Compound; Symmetry; Case; Theory; Remark; Result
pseudomorphic Ni on Ti(0001); -; 1 monolayer; r2SCAN+rVV10; the slab's magnetism may be an artefact; "surface work function 4.06 eV; d_min between first-ML atoms and substrate Ti 2.44 Å; absolute Hirshfeld spin moment per atom of the top layer 0.00 μB; d-band center (ε_d) of the topmost layer relative to E_F -1.48 eV"
initially bare Ru(10-10), after adsorbing 2.2 O per nm²; -; 0.92 nm² cell; RPBE//r2SCAN+rVV10; "r2SCAN+rVV10 missed its lab check on level shifts; r2SCAN+rVV10's magnetism here may be an artefact"; "surface work function 4.86 eV; ΔΦ relative to the unmodified surface 0.29 eV"
an adlayer of atomic Ir on Ir(211); -; 1.09 nm² cell; rev-vdW-DF2; -; "work function for an areal density of 0.9 adsorbates per nm² 5.41 eV; q_Bader per adsorbate (average, 0.9 nm⁻²) -0.06 e; work function for an areal density of 5.5 adsorbates per nm² 5.53 eV; q_Bader per adsorbate (average, 5.5 nm⁻²) -0.09 e; work function for an areal density of 11.0 adsorbates per nm² 5.53 eV; q_Bader per adsorbate (average, 11.0 nm⁻²) -0.05 e"
RhAl; Pm-3m; free-standing 1.05 nm thick (110) film, 5 atomic layers, with 8 F atoms/nm² adsorbed in an ordered layer on the top face; RPBE on rescaled r2SCAN geometries; this method missed its lab check on elements' work functions; electron work function W, mean of the top and bottom sides 4.87 eV
Co; Fm-3m; free-standing 0.61 nm diameter [110] nanowire, 7 atoms per repeat; PBEsol; this method missed its lab check on elements' work functions; Φ 4.51 eV
Br-covered Ag(100) at a coverage of 18.1 Br atoms/nm², starting from the clean surface; -; 1.33 nm² cell; RPBE//r2SCAN+rVV10; "a rebuilt layer, which a real surface needn't reach; r2SCAN+rVV10 missed its lab check on level shifts"; "surface work function 5.80 eV; ΔΦ relative to the unmodified surface 1.76 eV"
initially bare RuAl(110), after adsorbing 23.9 H per nm²; -; 1.00 nm² cell; RPBE//r2SCAN+rVV10; "r2SCAN+rVV10 missed its lab check on level shifts; r2SCAN+rVV10's magnetism here may be an artefact"; "surface work function 4.51 eV; ΔΦ relative to the unmodified surface -0.07 eV"
single Ca adatom on suspended graphene containing a H-passivated divacancy, one H on each of its 4 edge atoms; -; where it lands, in a periodic sheet of 74 atoms; r2SCAN+rVV10; -; electron work function at the surface on the atom's side 3.14 eV